1. ordered Mg0.5Cd0.5Te in Pmc21: r²SCAN+rVV10 avg. on-site spring constant k of Mg 80 N/m, avg. on-site spring constant k of Cd 76 N/m, avg. on-site spring constant k of Te 99 N/m
2. AlSiTe in R-3m: r²SCAN+rVV10 avg. on-site spring constant k of Al 148 N/m, avg. on-site spring constant k of Si 182 N/m, avg. on-site spring constant k of Te 122 N/m
3. TiTaAl in P63/mmc: r²SCAN avg. on-site spring constant k of Ti 178 N/m, avg. on-site spring constant k of Ta 200 N/m, avg. on-site spring constant k of Al 154 N/m
4. Cu4MnSi2S7 in C2: r²SCAN avg. on-site spring constant k of Cu 65 N/m, avg. on-site spring constant k of Mn 107 N/m, avg. on-site spring constant k of Si 272 N/m, avg. on-site spring constant k of S 175 N/m